formula	space group	case	method	energy of cleavage [J m-2]
Ta2WS5Se	Cm	sheet, 2 layers	rVV10	0.49
Nb1 Ni1 Te5	Cmcm	2D slab, 1-layer slab	r2SCAN+D3(BJ)	0.44